r²SCAN+D3(BJ) run on ZrPt2S6 (C2/m) finished: electron band mass = 0.94 m_0
TASK run on SrTeF6 (C2/m) (remark: doubtful) finished: electron band mass = 1.71 m_0
r2SCAN meta-GGA run on SrMg5Se5S (Cm) finished: electron band mass = 0.40 m_0
r²SCAN+rVV10 run on Zr2Pt2GaBi (I-42d) finished: electron band mass = 0.84 m_0
DFT (PBEsol) run on Ba5SrTa2N6 (Amm2) finished: electron band mass = 0.42 m_0
PBEsol+D3(BJ) run on ordered ZnS0.2Se0.8 (I-4) finished: electron band mass = 0.11 m_0
DFT-LDA run on NbNO (C2/m) finished: electron band mass = 0.74 m_0
rVV10 run on CoI3 (C2/m) (remark: doubtful) finished: electron band mass = 1.07 m_0
DFT (PBEsol) run on Li9SbAs2 (Immm) (remark: doubtful) finished: electron band mass = 0.39 m_0
r2SCAN meta-GGA run on Cu2CdGeS3Te (Cm) finished: electron band mass = 0.11 m_0
DFT-LDA run on K4I3Cl (Pm-3m) finished: electron band mass = 0.33 m_0
vdW-DF3-opt2 run on AlSiO3 (P-31m) (remark: doubtful) finished: electron band mass = 1.15 m_0
HSE12s run on SiSbTe3 (R-3) finished: electron band mass = 0.14 m_0
PBEsol+U run on MnHfF6 (R-3) finished: electron band mass = 0.54 m_0
HSE06 hybrid DFT run on NaAgGaBO4 (I-4) finished: electron band mass = 0.38 m_0
DFT (PBEsol) run on ordered In0.2Al0.8As0.2Sb0.4P0.4 (Imm2) (remark: doubtful) finished: electron band mass = 0.36 m_0
r2SCAN meta-GGA run on Si5Ge3Sn2 (Cm) (remark: doubtful: the gap is so narrow that the bands may be inverted) finished: electron band mass = 0.21 m_0
DFT (PBEsol) run on Fr3KBr2Cl2 (Cmmm) finished: electron band mass = 0.35 m_0
HISS run on KCN6O2 (P-1) finished: electron band mass = 2.65 m_0
DFT (PBEsol) run on Au4In3SbO8 (R-3m) finished: electron band mass = 0.63 m_0
HSE06 hybrid DFT run on NaRaIrH6 (F-43m) finished: electron band mass = 0.69 m_0
TASK run on InGaAl2B2P6 (P1) finished: electron band mass = 0.33 m_0
HISS run on Au3Al3Se5S (Cm) (remark: doubtful) finished: electron band mass = 0.30 m_0
TASK run on MgAl2GeO6 (C2/c) finished: electron band mass = 0.58 m_0